Calculated properties

InScSe3 (P3m1), isolated sheet, N = 2 layers | PBE+D3(BJ) | mean distance to the nearest neighbour: 2.588 Å | height between the outermost atoms: 16.36 Å | mean spacing of the layers: 9.676 Å
CdMgTe2 (P3m1), (11-20) surface plane, 9.2 Å thin film | r2SCAN | mean distance to the nearest neighbour: 2.760 Å | distance between the film's outermost nuclei: 7.412 Å | shortest distance between two atoms: 2.722 Å
hcp Cu (P6_3/mmc), (0001) surface plane, 10.3 Å thin film | PBEsol | mean distance to the nearest neighbour: 2.516 Å | distance between the film's outermost nuclei: 8.227 Å | shortest distance between two atoms: 2.516 Å
CdO2Zn (P3m1), (11-20) surface plane, 5.2 Å thin film | PBE | mean distance to the nearest neighbour: 1.985 Å | distance between the film's outermost nuclei: 3.672 Å | shortest distance between two atoms: 1.885 Å
O5Ta2 (Cmmm), (110) surface plane, 11.0 Å thin film | PBEsol | mean distance to the nearest neighbour: 1.905 Å | distance between the film's outermost nuclei: 9.563 Å | shortest distance between two atoms: 1.836 Å
CoNiPt (P3m1), (11-20) surface plane, 5.3 Å thin film | PBE | mean distance to the nearest neighbour: 2.416 Å | distance between the film's outermost nuclei: 4.075 Å | shortest distance between two atoms: 2.338 Å
BiGe2Sb3Te8 (Pm), isolated sheet, 1 ML | rev-vdW-DF2 | mean distance to the nearest neighbour: 2.974 Å | height between the outermost atoms: 11.23 Å | lattice constant a: 4.257 Å | lattice constant b: 7.374 Å
AuPt (P4/mmm), (101) surface plane, 9.1 Å thin film | PBEsol | mean distance to the nearest neighbour: 2.706 Å | distance between the film's outermost nuclei: 8.119 Å | shortest distance between two atoms: 2.612 Å
rock salt HfN (Fm-3m), (001) surface plane, 13.5 Å thin film | PBEsol | mean distance to the nearest neighbour: 2.199 Å | distance between the film's outermost nuclei: 11.38 Å | shortest distance between two atoms: 2.108 Å
HfN2W (P-6m2), (11-20) surface plane, 8.8 Å thin film | PBE | mean distance to the nearest neighbour: 2.130 Å | distance between the film's outermost nuclei: 7.553 Å | shortest distance between two atoms: 2.018 Å
PtTi2Zn (P4mm), (110) surface plane, 6.8 Å thin film | PBE | mean distance to the nearest neighbour: 2.635 Å | distance between the film's outermost nuclei: 5.019 Å | shortest distance between two atoms: 2.561 Å
GeMgN2 (P3m1), (11-20) surface plane, 9.6 Å thin film | PBEsol | mean distance to the nearest neighbour: 1.866 Å | distance between the film's outermost nuclei: 8.580 Å | shortest distance between two atoms: 1.747 Å